Computed values

## intermetallic Sr3Mg7Pt4 (C2/m)
r2SCAN results
elastic constant C11: 86.8 GPa
elastic constant C12: 46.6 GPa
elastic constant C13: 32.9 GPa
elastic constant C22: 89.5 GPa
elastic constant C23: 48.3 GPa
elastic constant C33: 85.2 GPa

## intermetallic Ru2RhPt6 (C2/m)
r2SCAN results
K0: 281 GPa